TiN(111), with a full layer of NH in the places of the next N, surface N atom (bonded to 2 H and 3 Ti; donating an H bond to Br; 0.2 Å above the adsorbate-free surface's top heavy atom) beside reacted HBr (split into Br (with no bond to the surface) and H (on N)), coverage 1.08 per nm² by r2SCAN+rVV10 (remark: an idealized termination; other products may be lower) → length of the shortest nitrogen–hydrogen bond 1.02 Å, d_max(N–H) 1.05 Å, length of the shortest nitrogen–titanium bond 2.14 Å, d_max(N–Ti) 2.30 Å, H···Br distance of the donated hydrogen bond 2.25 Å
pristine GaN(10-10), N atom (bonded to 2 H and N, and to Ga of the surface; donating an H bond to N; one of 2 alike) of intact adsorbed N2H4, coverage 1.01 × 10¹⁴ cm⁻² by r2SCAN+rVV10 → length of the shortest nitrogen–hydrogen bond 1.01 Å, d_max(N–H) 1.05 Å, bond length d(N-N) 1.47 Å, length of the N-Ga bond to the substrate 2.18 Å, H···N distance of the donated hydrogen bond 1.91 Å, height h above the top non-H atom of the adsorbate-free slab 1.6 Å
TMS-functionalized α-cristobalite SiO2(101) with 2.4 O-TMS and 2.4 OH per nm², N atom (in a molecule with no bond to the surface; bonded to 2 H and N) of intact adsorbed N2H4, coverage 0.61 × 10¹⁴ cm⁻² by r2SCAN+rVV10 (remark: one of several forms of this termination) → length of the shortest nitrogen–hydrogen bond 1.01 Å, d_max(N–H) 1.02 Å, bond length d(N-N) 1.44 Å, height h above the top non-H atom of the adsorbate-free slab -1.6 Å